DFT results

When AlGaHfMoO8 (space group Cm) (-2.4% biaxial strain in the (010) plane) is calculated with PBEsol (remark: doubtful), the mh* (harmonic average over directions) is 7.647 m_e.